Crystal  Space group  System  Theory  Remark  Surface energy [J/m2]
Rb2RuCl4Br2  I4/mmm, tetragonal  (100) surface plane, thickness t = 7.1 Å  MACE-MPA-0 (machine-learned potential)  -  0.1
ordered Cd0.4Hg0.6S0.6Se0.4  Imm2, orthorhombic  (010) surface plane, thickness t = 8.5 Å  SOGGA  doubtful: it includes the strain energy of another functional's geometry  0.3
MgHf4Zr5  P4/mmm, tetragonal  (101) surface plane, thickness t = 9.3 Å  MACE-MPA-0 (machine-learned potential)  -  1.6
rubidium ozonide  P21/c, monoclinic  (010) surface plane, thickness t = 11.3 Å  PBEsol  -  0.1
Ta2NbMo3  P4/mmm, tetragonal  (110) surface plane, thickness t = 6.8 Å  r2SCAN  -  2.9
ordered Sn0.5Ge0.5Se0.5Te0.5  R3m, rhombohedral  (11-20) surface plane, thickness t = 8.4 Å  SevenNet-l3i5 (machine-learned potential)  -  0.2
HfMoSi4  P4/mmm, tetragonal  (101) surface plane, thickness t = 12.0 Å  PBEsol  -  2.1
MgHf3Pt2  Pmc21, orthorhombic  (110) surface plane, thickness t = 7.8 Å  PBEsol  -  2.0
Ir3Co2  R-3m, rhombohedral  (10-11) surface plane, thickness t = 6.9 Å  PET-OMat-S (machine-learned potential)  -  2.6
Ti4TaRu3Al2  P4mm, tetragonal  (110) surface plane, thickness t = 4.3 Å  r2SCAN  -  2.1
rutile MoO2  P42/mnm  (110) surface, 10.4 Å film  r2SCAN  -  1.7
TiVGe  P4/nmm, tetragonal  (100) surface plane, thickness t = 10.6 Å  PBEsol  -  2.6
Sc4Ga2O  I4/mmm, tetragonal  (100) surface plane, thickness t = 8.4 Å  PBEsol  -  1.4
HfNi2B2  I4/mmm  (100) surface, 5.1 Å film  PET-OMat-S (machine-learned potential)  -  2.8
tricalcium dinitride  P-3m1, trigonal  (11-20) surface plane, thickness t = 9.6 Å  PBEsol  doubtful: the cells may differ in a second way, such as a distortion that only some of them made, so their differences needn't come from the stated change  1.0
SrAu3  R-3m, rhombohedral  (10-10) surface plane, thickness t = 12.1 Å  HISS  doubtful: it includes the strain energy of another functional's geometry  0.8